First-principles data

Formula & Space group & Method & Remark & Result \\
\hline
WMoB & Fmmm & DFT (r2SCAN) & - & density 13.18 g/cm³; energy relative to competing phases 49 meV/atom; E_coh 6.90 eV atom⁻¹; density of states at the Fermi level 0.61 per eV per atom \\
I41/amd Sn(110) on Pmn21 Cu3PSe4(110) & - & r2SCAN+rVV10 & - & smallest cross-interface atomic separation 2.59 angstrom; interface dipole potential step ΔV -0.0821 eV \\
In0.875Al0.125As/In0.25Al0.75As0.25Sb0.75 on In0.875Al0.125As(001) & - & HSE06 with spin–orbit coupling & - & Ec(second layer) - Ec(first layer) 1.18 eV; Ev(first layer) - Ev(second layer) -0.345 eV; computed band gap of the first layer 0.567 eV; computed band gap of the second layer 1.40 eV \\
a-Al2O3 covered by PbPt & - & r2SCAN with HSE06 band edges & a learned potential made the glass; doubtful & hole injection barrier 4.33 eV \\
hexagonal ZnO(10-10) grown on hexagonal GaN(10-10) & - & r2SCAN+rVV10 & - & separation work 3.40 J m⁻²; smallest cross-interface atomic separation 1.92 angstrom; interface dipole potential step ΔV -0.162 eV \\
cubic MgO(100) grown on cubic HfPdSn(100) & - & r2SCAN+rVV10 & - & separation work 0.658 J m⁻²; smallest cross-interface atomic separation 2.28 angstrom; interface dipole potential step ΔV -1.04 eV \\
Pmn21 Cu3PSe4(010) on Pmn21 Cu2ZnSiS4(010) & - & r2SCAN+rVV10 & - & separation work 0.797 J m⁻²; smallest cross-interface atomic separation 2.27 angstrom; interface dipole potential step ΔV 0.180 eV \\
monoclinic TaS3(10-2) grown on tetragonal BaTe2(112) & - & r2SCAN+rVV10 & - & smallest cross-interface atomic separation 3.02 angstrom; interface dipole potential step ΔV 0.707 eV \\